DFT results

According to MACE-MPA-0 (machine-learned potential), TiPd₄Al₃(112̄0) (R3̄m) (10.9 Å thick film) has a surface energy of 1.2 J/m2.

According to r²SCAN, a neutral N vacancy (site 3 of 6) in TaW3Mo2N6 (P3m1) (48-atom cell) has a mean outward shift of the defect site's first shell of neighbours of -0.135 Å and a largest shift of a host atom of 0.163 Å.

At the vdW-DF2 level, Sr₃Ga₂O₆(101) (I4/mmm) (3.8 Å thick film) shows an ionization energy of 5.3 eV.

At the PBEsol level, P substituting for Te (next to 3 Ag and 3 Sb) in Ag4GeSb3Te8 (R-3m) (1 in 16) shows a substitution energy of 0.6 eV.

According to r2SCAN+SOC, a tungsten atom occupying a molybdenum lattice site (WMo) in MoNi₂Si₃ (R3m) (substitution level 1/4) has a substitution energy of 0.5 eV.

According to HSE06, a zinc atom occupying an indium lattice site (ZnIn) in Ba₅Pt₂In (Fmmm) (substitution level 1/4) has a density of states within about 0.4 eV of the Fermi level of 0.632 states/eV per atom.

According to BEEF-vdW, TiNb₃C₂As₂(112̄0) (P3m1) (8.2 Å thick film) has a density of states within about 0.2 eV of the Fermi level of 0.569 states/eV per atom.

At the PBEsol level, a neutral titanium-on-chromium antisite (TiCr) in TiCrN (P4/nmm) (supercell of 24 atoms) shows a density of states within about 0.4 eV of the Fermi level of 0.554 states/eV per atom.